First-principles data

Calculations on the (101) surface of SrMg4 (I4/m) (12.8 Å film) with DFT-PBEsol yield a surface energy of 0.8 J m-2. Calculations on LuCsTe2(11-20) (P63/mmc, hexagonal) (11.0 Å film) with hybrid DFT (HSE06) yield a surface energy of 0.4 J m-2. Calculations on the (001) surface of CoTeO3 (Pnma) (10.5 Å film) with HISS (remark: not the ground state; doubtful: it includes the strain energy of another functional's geometry) yield a surface energy of 0.5 J m-2. With r²SCAN+SOC, we obtain for the (100) surface of Au2PdSn (I-4m2) (4.1 Å film) a surface energy of 0.9 J m-2. With DFT-PBEsol, we obtain for the (110) surface of Pb5S3Se2 (I4/mmm) (12.0 Å film) a surface energy of 0.2 J m-2. Calculations on SnPtLu(10-10) (P-62m, hexagonal) (19.1 Å film) with DFT-PBEsol yield a surface energy of 1.5 J m-2. With r²SCAN+rVV10, we obtain for In2Ir2Sr(100) (P4/nmm, tetragonal) (6.7 Å film) (remark: doubtful: it includes the strain energy of another functional's geometry) a surface energy of 1.3 J m-2. With r²SCAN+rVV10, we obtain for the (110) surface of CoNi2Sn4 (C2/m) (11.3 Å film) (remark: doubtful: it includes the strain energy of another functional's geometry) a surface energy of 1.5 J m-2. Calculations on Al3TaTi2(010) (Cmmm, orthorhombic) (17.8 Å film) with DFT (r2SCAN) yield a surface energy of 1.7 J m-2. Calculations on Au2PtLa8(110) (C2/m, monoclinic) (10.0 Å film) with HSE12s (remark: doubtful: it includes the strain energy of another functional's geometry) yield a surface energy of 0.8 J m-2. Calculations on Sc6SiSe3S2(010) (C2/m, monoclinic) (11.2 Å film) with DFT (r2SCAN) yield a surface energy of 1.0 J m-2. With HISS, we obtain for TiRb2Cl4Br2(101) (I4/mmm, tetragonal) (11.7 Å film) (remark: doubtful: it includes the strain energy of another functional's geometry) a surface energy of 0.1 J m-2. Calculations on Au(0001) (R-3m, rhombohedral) (14.3 Å film) with optPBE-vdW yield a surface energy of 0.9 J m-2. In experiments on Au (fcc, Fm-3m), the mean surface energy is 1.4 J/m² (solid surface tension). Calculations on K2HSBr(010) (P21/m, monoclinic) (7.2 Å film) with mBEEF (remark: doubtful: it includes the strain energy of another functional's geometry) yield a surface energy of 0.3 J m-2. With PET-OMAD-S (machine-learned potential), we obtain for InCd2NaS4(100) (I-42m, tetragonal) (6.0 Å film) a surface energy of 0.5 J m-2. With DFT-PBEsol, we obtain for La3NPSb(010) (P21/m, monoclinic) (12.9 Å film) a surface energy of 1.0 J m-2. With DFT-PBEsol, we obtain for Co4Ir3(11-20) (R-3m, rhombohedral) (5.2 Å film) a surface energy of 3.0 J m-2. Calculations on In5AgNi2Pd2(11-20) (P3m1, trigonal) (8.8 Å film) with DFT-PBEsol yield a surface energy of 1.1 J m-2. With DFT (r2SCAN), we obtain for the (10-10) surface of Nb2IrCo3 (P63/mmc) (4.1 Å film) a surface energy of 2.7 J m-2. With hybrid DFT (HSE06), we obtain for NiCoMn2(100) (I-4m2, tetragonal) (3.5 Å film) (remark: doubtful: it includes the strain energy of another functional's geometry) a surface energy of 0.5 J m-2. Calculations on Au3Ca2Sr(101) (P4/mmm, tetragonal) (13.8 Å film) with DFT (r2SCAN) yield a surface energy of 0.8 J m-2. With DFT-PBEsol, we obtain for SnPb4S3Se2(010) (Cm, monoclinic) (6.3 Å film) a surface energy of 0.5 J m-2. With SevenNet-l3i5 (machine-learned potential), we obtain for ThCr2Si2-type Fe2ErGe2(100) (5.9 Å film) a surface energy of 1.5 J m-2. With DFT-PBEsol, we obtain for the (101) surface of Ta4NbIr5 (P4/mmm) (11.3 Å film) a surface energy of 3.2 J m-2.